| formula | symmetry | system | functional | result |
|---|---|---|---|---|
| TiNbMo | I4mm | - | DFT-r2SCAN | cell volume per atom 16.7 Å3/atom |
| InAlN₂ | Pmc2₁ | - | DFT-r2SCAN | ε∞ (r2SCAN) 5.48 |
| SrPbV₂O₈ | C2/c | - | r²SCAN+U | net magnetization 0.00 Bohr magnetons per atom |
| Gd₁₆Si₈O₃₇ | P1 | (11̄1)-oriented surface | DFT-r2SCAN | surface formation energy 1.13 J/m² |
| Sc₂Hf₅NbN₈ | I4/mmm | (110)-oriented surface | RPBE | E_ads of OH (RPBE) -1.50 eV; E_ads of CO (RPBE) -1.29 eV; OH adsorption energy minus CO adsorption energy using the RPBE functional -0.22 eV |
| Mg2CuZn3 | R-3m | (20-25) surface | DFT-r2SCAN | surface formation energy 1.26 J/m² |
| Mo3CH3 | P3m1 | - | DFT-r2SCAN | crystal density 8.48 g cm⁻³; E_hull (compound itself excluded from the hull) 157 meV per atom; cohesive energy of the solid 4.50 eV/atom; density of states at the Fermi level 0.23 per eV per atom |
| epsilon-Cu₃Sn | Pmmn | (211)-oriented surface | DFT-r2SCAN | surface formation energy 1.07 J/m² |